Computed values

HSE run on Sr₃RhTi₂O₉ (space group P4/mmm, #123) finished: largest sphere-integrated Rh moment magnitude = 0.54 μB, largest sphere-integrated O moment magnitude = 0.18 μB
r²SCAN run on Y6Mg23Si (space group Fm-3m) finished: plasma energy ħω_p = 2.56 eV, square root of the mean-square Fermi velocity = 3.35 ×10⁵ m/s, bulk resistivity × electron mean free path = 28.8 ×10⁻¹⁶ Ω m²
r²SCAN run on ZrCuSi₂ (space group I4/mmm, #139) finished: imaginary part of the dielectric constant due to interband transitions at 0.5 eV = 40, imaginary part of the dielectric constant due to interband transitions at 0.75 eV = 24, imaginary part of the dielectric constant due to interband transitions at 1 eV = 25, imaginary part of the dielectric constant due to interband transitions at 1.25 eV = 27, imaginary part of the dielectric constant due to interband transitions at 1.5 eV = 31, imaginary part of the dielectric constant due to interband transitions at 2 eV = 23
r²SCAN run on Zr2Ni6Al (space group P-3m1) finished: Ni quadrupolar coupling magnitude = 8.59 MHz, highest pure quadrupole resonance frequency of nickel = 4.91 MHz, main component Vzz of the EFG tensor at Al = -1.86 ×10²¹ V/m², aluminum electric field gradient (EFG) asymmetry parameter = 0.00, Al quadrupolar coupling magnitude = 6.59 MHz, highest pure quadrupole resonance frequency of aluminum = 1.98 MHz